r2SCAN+rVV10 gives a free-standing (101) film of 8 cation layers cut from polar orthorhombic (Pca21) ZrO2 (polar axis c, with 1 × (Cl⁻ added on the positive face and H⁺ added on the negative face) per 37 Å² cell) (remark: not checked against measurements) an avg. O bond length (O CN = 2, negative polar face) of 1.98 angstrom, an average Bader charge of 2-fold cation-coordinated oxygen at the negatively polarized surface of -1.25 e, an avg. O bond length (O CN = 3, negative polar face) of 2.16 angstrom, an average Bader charge of 3-fold cation-coordinated oxygen at the negatively polarized surface of -1.32 e, an average cation–OH bond length for 2-fold coordinated OH on the negative polar surface of 2.24 angstrom and a mean q_Bader of OH bound to 2 cations (P− surface) of -0.72 e.